Formula & Space group & Method & Result \\
\hline
BaCaMo$_{2}$O$_{8}$ & #119 & r2SCAN & density 4.02 g/cc \\
Ba2GeS4 & Ama2 & r²SCAN+rVV10 & mean Bader basin volume V$_{Bader}$ of Ba 27.6 Å^3; mean Bader basin volume V$_{Bader}$ of Ge 12.8 Å^3; mean Bader basin volume V$_{Bader}$ of S 32.9 Å^3 \\
Tl$_{2}$BeSnSe$_{4}$ & #82 & r²SCAN+rVV10 & calculated min. direct gap (incl. SOC) 1.88 eV \\
ordered Rb$_{0.8}$Na$_{0.2}$I & #166 & r²SCAN+rVV10 & energy separation ΔE to the next valence band 0.02 eV \\
Nb5GaSn2 & I4/mcm & r2SCAN & mean Bader basin volume V$_{Bader}$ of Nb 17.0 Å^3; mean Bader basin volume V$_{Bader}$ of Ga 16.7 Å^3; mean Bader basin volume V$_{Bader}$ of Sn 22.6 Å^3 \\
Sr$_{5}$Sn$_{3}$ & #140 & r2SCAN & ρλ figure of merit along the worst transport axis 551 ×10⁻¹⁶ Ω m² \\
Na3RuCl7 & Cm & r²SCAN+rVV10 & calculated band gap 0.4 eV \\
Bi$_{4}$O$_{5}$Br$_{2}$ & #4 & r2SCAN & bulk modulus B 36 GPa \\
tetragonal LaOCl & P4/nmm & HSE06 & calculated band gap 5.7 eV \\
IrGa$_{5}$ & #140 & r2SCAN & electronic density of states N(E$_{F}$) with SO coupling 0.32 per eV per atom \\
potassium lanthanum uranium sulfide (K₂La₂US₆) & #12 & r²SCAN+rVV10 & energy above the convex hull 61 meV atom⁻¹; cohesion energy 5.22 eV per atom; density 3.91 g/cc; energy of formation including the spin-orbit interaction -2.063 eV per atom \\
La$_{3}$Al$_{2}$ & #127 & r2SCAN & spectral extent of optical hyperbolicity 0.00 eV; ⟨ε$_{2}$^inter⟩ (800–2500 nm) 46 \\
C3H3NOS2 & P21/c & r²SCAN+rVV10 & elastic constant C$_{11}$ 26.3 GPa; elastic constant C$_{12}$ 12.8 GPa; elastic constant C$_{13}$ 10.7 GPa; elastic constant C$_{22}$ 18.0 GPa; elastic constant C$_{23}$ 9.5 GPa; elastic constant C$_{33}$ 16.2 GPa \\
MnSe$_{2}$O$_{5}$ & #15 & r²SCAN+U & average manganese spin moment with its induced spin polarisation included 5 μB \\
Ta4C2SbP & P-6m2 & r2SCAN & reflectivity (450 nm) 52 %; reflectivity (550 nm) 54 %; reflectivity (633 nm) 55 %; reflectivity (650 nm) 55 % \\
KHg$_{2}$Cl$_{5}$ & #63 & r²SCAN+rVV10 & calculated E$_{g}$^dir 2.10 eV; calculated electronic band gap E$_{g}$ with SOC included 1.87 eV \\
SrPtGe$_{3}$ & #107 & r2SCAN & real part of the dielectric function at 633 nm 0.67; imaginary part of the dielectric constant at a wavelength of 633 nm 15 \\
WFeIr$_{2}$ & #47 & r2SCAN & ε″ (interband, 0.5 eV) 49; ε″ (interband, 0.75 eV) 32; ε″ (interband, 1 eV) 26; ε″ (interband, 1.25 eV) 24; ε″ (interband, 1.5 eV) 26; ε″ (interband, 2 eV) 34 \\
CeEu$_{2}$Si$_{4}$ & #71 & r2SCAN & bare plasma frequency ω$_{pl}$ 2.22 eV; square root of the mean-square Fermi velocity 2.59 ×10⁵ m/s; product of resistivity and mean free path 28.4 ×10⁻¹⁶ Ω m²; smallest intraband plasma frequency 1.59 eV; ω$_{p}$,max 2.96 eV; product of bulk resistivity and mean free path (ρ$_{0λ}$) along the optimal axis 16.8 ×10⁻¹⁶ Ω m² \\
Sr$_{3}$PtO$_{6}$ & #148 & r2SCAN & O spin moment magnitude (with SOC) 0.12 μB; net μ$_{spin}$ (SOC) 1.46 μB per formula unit \\
MnAsSe & Pmn21 & r2SCAN & D(E$_{F}$) 0.32 per eV per atom \\
CuInTiSe$_{3}$ & #11 & r2SCAN & ΔE$_{f}$ -0.8 eV per atom \\
Co$_{2}$Pd$_{3}$Pt & #12 & r2SCAN & ΔE$_{f}$ 0.0 eV per atom \\
Au$_{10}$Zn$_{2}$Bi & #69 & r2SCAN & electronic density of states N(E$_{F}$) with SO coupling 0.32 per eV per atom \\